Compound & Symmetry & Theory & Magnetic moment per atom [μB per atom] \\
\hline
LiAlP$_2$S$_6$ & R3, #146 & HSE06+D3 & 0.00 \\
Sc$_3$SiS$_2$ & Immm, #71 & r2SCAN & 0.00 \\
LuInSe$_2$ & R$\bar{3}$m, #166 & r2SCAN & 0.00 \\
KCuCdTe2 & Pnma & HSE06 & 0.00 \\
CaPb$_2$WO$_6$ & Pa$\bar{3}$, #205 & r2SCAN & 0.00 \\
Cs2AgSbSe4 & P-1 & r2SCAN+rVV10 & 0.00 \\
O$_{8}$Tc$_{2}$Zn & P$\bar{3}$ & vdW-DF3-opt2 & 0.00 \\
Ga$_4$Al$_2$P$_4$S$_3$ & Pmn2$_1$, #31 & r2SCANh & 0.00 \\
LiCuO$_2$ & C2/m, #12 & r2SCAN+U & 0.00 \\
Bi$_2$FeNb$_3$O$_{12}$ & Pc, #7 & r2SCAN+U & 0.00 \\
NaNbO$_3$ & R$\bar{3}$, #148 & r2SCANh & 0.00 \\
GeWO$_5$ & P$\bar{1}$, #2 & r2SCANh & 0.00 \\